Task: estimate the r2SCAN on HSE06 geometries result for Ni on Al's site in wurtzite AlN [P63mc] (charge -1, spin 1, about Cs symmetry, nucleus: Al with 4 N at 1.89 to 1.90 Å, 4.95 Å from the atom with the most spin) (remark: the isotropic part lacks core polarization).
Answer: isotropic ²⁷Al HFCC 1.96 MHz and ²⁷Al dipolar hyperfine coupling b (A_∥ = a_iso + 2b) 0.36 MHz

Q: What does r2SCAN on HSE06 geometries give for the (Va_Al + Ga_Al) complex in corundum (alumina) (charge 0, spin 3/2, about C1 symmetry, nucleus: Al with 6 O at 1.82 to 1.98 Å, 4.69 Å from the atom with the most spin, mean of 2 alike) (remark: a state with opposed spins is lower; the ground state is unsure; the isotropic part lacks core polarization)?
A: The isotropic ²⁷Al HFCC is -7.20 MHz and the ²⁷Al dipolar hyperfine coupling b (A_∥ = a_iso + 2b) is 0.41 MHz.